Computed values

According to r²SCAN, a Ga atom (bonded to 5 O at 1.84 to 2.11 Å) in amorphous indium gallium zinc oxide with an atomic ratio of In:Ga:Zn = 2:3:1 (sample 5, generated by quenching, no defect introduced) (remark: such values missed their lab check; a learned potential made the glass; the sign means little, as η is near 1) has a C_Q(⁷¹Ga) of 6.0 MHz and a η (EFG) of 0.98.
At the r²SCAN level, a Ga atom (bonded to 4 O at 1.82 to 1.91 Å) (the lower in coupling of 2 such) in amorphous In-Ga oxide (In:Ga = 1:2) (defect-free, quenched sample 3) (remark: such values missed their lab check; a learned potential made the glass) shows a C_Q(⁷¹Ga) of -14.4 MHz and a η (EFG) of 0.88.
According to HSE06 on r2SCAN geometries, a Ga atom (bonded to 5 O at 1.88 to 2.32 Å) in amorphous indium gallium zinc oxide with an atomic ratio of In:Ga:Zn = 3:2:1 (sample 5, generated by quenching, no defect introduced) (remark: such values missed their lab check; a learned potential made the glass) has a C_Q(⁷¹Ga) of -17.6 MHz.
According to r²SCAN, a Ga atom (neighbours O at 1.81, 1.81, 1.82 and 2.00 Å; nearest metal Ga at 2.76 Å; 2.07 Å from the defect) at an O vacancy (charge +2; the missing O was bonded to 2 Ga and 1 Zn; nearest metals Ga at 2.1 Å, Zn at 2.1 Å, Ga at 2.5 Å, Zn at 2.8 Å and Ga at 3.1 Å) in a-Ga-Zn-O (cation ratio Ga:Zn = 2:1) (remark: such values missed their lab check; a learned potential made the glass; includes a lasting rearrangement of the glass) has a C_Q(⁷¹Ga) of 40.8 MHz and a η (EFG) of 0.39.
According to HSE06 on r2SCAN geometries, a Ga atom (bonded to 4 O; 2.07 Å from the defect) at an O vacancy (charge +2; the missing O was bonded to 3 Ga; nearest metals Ga at 1.9 Å, Ga at 2.1 Å, Ga at 2.4 Å, Ga at 3.5 Å and Ga at 3.5 Å) in amorphous Ga2O3 (remark: such values missed their lab check; a learned potential made the glass; the sign means little, as η is near 1) has a C_Q(⁷¹Ga) of -14.3 MHz.
At the r²SCAN level, a Ga atom (bonded to 5 O at 1.87 to 2.07 Å) in amorphous In-Ga-Zn oxide (In:Ga:Zn = 1:3:2) (defect-free, quenched sample 8) (remark: such values missed their lab check; a learned potential made the glass) shows a C_Q(⁷¹Ga) of 11.5 MHz and a η (EFG) of 0.46.
At the LAK on r2SCAN geometries level, a Ga atom (bonded to 4 O; 3.97 Å from the defect) at interstitial H (charge -1; as H on metal; nearest metals Ga at 1.6 Å, Ga at 2.7 Å, Ga at 3.2 Å, Ga at 3.2 Å and Zn at 3.4 Å) in amorphous Ga-Zn oxide (Ga:Zn = 5:1) (remark: such values missed their lab check; a learned potential made the glass; usually not the lowest form at this charge; includes a lasting rearrangement of the glass; the sign means little, as η is near 1) shows a C_Q(⁷¹Ga) of 13.8 MHz.
At the r²SCAN level, a Ga atom (bonded to 4 O at 1.83 to 1.90 Å) in amorphous indium gallium zinc oxide with an atomic ratio of In:Ga:Zn = 1:4:1 (sample 8, generated by quenching, no defect introduced) (remark: such values missed their lab check; a learned potential made the glass) shows a C_Q(⁷¹Ga) of 11.8 MHz and a η (EFG) of 0.77.